reactant complex of the gas-phase oxidative addition Cu(acac) + H2O → CuH(acac)(OH), singlet; acac: acetylacetonate by ωB97X-D3(BJ) → length of the O–H bond that is cleaved in the reaction 0.98 Å, MBO of the O–H bond that breaks in the reaction 0.95, Cu–O distance (bond formed in the reaction) 2.03 Å, MBO of the Cu–O bond that forms in the reaction 0.38, Cu–H distance (bond formed in the reaction) 2.28 Å, MBO of the Cu–H bond that forms in the reaction 0.00
the gas-phase protolysis SiH(CH3)3 + HBr → SiHBr(CH3)2 + CH4 by transition-state theory with Eckart tunneling on PBE0-D3(BJ)//ωB97X-D3(BJ) (remark: the same calculation in ωB97M-V missed its lab check on rates) → log10 rate constant (cm3 molecule-1 s-1, 100 °C, high-P limit) -30.7, log10 rate constant (cm3 molecule-1 s-1, 200 °C, high-P limit) -26.9, log10 rate constant (cm3 molecule-1 s-1, 300 °C, high-P limit) -24.5, log10 rate constant (cm3 molecule-1 s-1, 400 °C, high-P limit) -22.7
decomposition of CH3CH2OH* to CH3CH2O* + H* over Rh(111) in the presence of coadsorbed cyclopentadienyl (Cp) at 1.9 nm⁻², 1.57 nm² cell by harmonic transition-state theory on rev-vdW-DF2 (remark: this method missed its lab check on clean surfaces' barriers; any barrier to entering the layer is left out) → log₁₀ of the reaction probability per gas-surface collision at 300 °C, without blocking by the layer -2.7
amorphous 2:2:1 indium-gallium-zinc oxide, In atom (bonded to 5 O; 3.59 Å from the defect) at interstitial H (charge -1; as a hydroxyl; nearest metals In at 2.6 Å, Ga at 2.7 Å, In at 2.8 Å, Ga at 2.8 Å and In at 2.8 Å) by LAK on r2SCAN geometries (remark: such values missed their lab check, which had only other elements; a learned potential made the glass; metals trap two of the electrons, and in HSE06 such forms are almost never as stable as charge +1; includes a lasting rearrangement of the glass) → ¹¹⁵In quadrupolar coupling constant C_Q 287 MHz
V_Si near the interface of Si0.5Ge0.5 grown pseudomorphically on Si(001), 7.5 Å into the Si from interface 1, at a site bonded to 4 Si by hybrid DFT (HSE06) (remark: one site in one model) → net spin polarization N↑ − N↓ in charge state -2 0.00 μB, R_min(Si-Si) across the vacancy (charge -2) 2.63 Å
silicon carbide (SiC) (space group P63mc, #186), oxygen interstitial at the 30-degree C-core basal-plane Shockley partial, 4H polytype, Burgers vector 1/3⟨1-100⟩, line along ⟨11-20⟩, glide plane (0001), core structure: glide set, with its core atoms paired along the line, one defect per 12.3 Å of line by DFT (r2SCAN) (remark: not checked against measurements) → charge transition level ε(+2/+1) at the dislocation core, relative to the bulk VBM 0.84 eV, charge transition level ε(+1/0) at the dislocation core, relative to the bulk VBM 0.94 eV, charge transition level ε(0/-2) at the dislocation core, relative to the bulk VBM 1.58 eV, ε(0/-2) − E_VBM in the bulk 2.03 eV
parallel bilayer MoSi2N4, AbBcBbA BcCaCcB → AbBcBbA CaAbAaC sliding, under a vertical pressure of 1 GPa, sites lettered from the bottom, anions in capitals by rev-vdW-DF2 (remark: the same calculation in r2SCAN+rVV10 missed its lab check) → shear domain-wall width w from the Frenkel-Kontorova (FK) model 6.41 nm
amorphous GeSe2, one triplet O2 molecule, at one cell's lowest site, centred 3.32 Å from the nearest atom of the undisturbed glass, closest contact O to Ge 3.33 Å by r2SCAN+rVV10 (remark: not checked against measurements; a learned potential made the glass; the search can miss sites where the gas takes an electron or reacts) → incorporation energy relative to the isolated gas species (negative if bound) -0.24 eV, ZPE correction to the solution energy 0.02 eV
H-passivated Si0.5Ge0.5(100)-2×1 (one H on every dimer atom) after an uptake of 1.6 HF/nm², recoil ejection of H from the surface, kick along the outward normal to the H atom, which has 1 H-Ge bond to the surface and is outermost, 1.22 nm² cell at 0 K by r2SCAN molecular dynamics (remark: not checked against measurements) → threshold recoil energy E_th 3.24 eV, recoil threshold energy normalised by the frozen-atom removal energy 1.02
HfO2 (space group Pca21), N on O's site next to Ti on Hf's site, charge +3, at a 3-fold site of O, C1 symmetry, local vibrational mode: the only one by PBEsol at r2SCAN's lattice (remark: its lab check passed, but had no case like this; the structure may be metastable in r2SCAN) → vibrational frequency in the harmonic approximation 944 1/cm
free-standing (100) slab of polar orthorhombic (Pca21) Hf0.5Zr0.5O2 with 6 cation layers, polar axis c, Hf and Zr in alternate planes, 1×2 cell, bare, doped with 2 Ga for Hf and 1 O vacancy per 51 Å² cell, dopants in the middle layers by r2SCAN+rVV10 (remark: not checked against measurements; the doped film is only metastable) → Ga incorporation energy per Ga (β-Ga2O3 in, monoclinic HfO2 out) 1.107 eV per Ga
lateral S transport along the coincidence interface of the (111) face of Cu with the Si-terminated (111) face of 3C-SiC, matched at 13:9 surface cells, rotated by 13.9°, SiC strained by -1.4% and -1.4% by DFT (PBEsol) (remark: the same calculation in r2SCAN missed its lab check; an idealized interface) → diffusion barrier of the S_CuV_Cu pair along [-101] 1.44 eV, diffusion barrier of the S_CuV_Cu pair along [1-21] 1.44 eV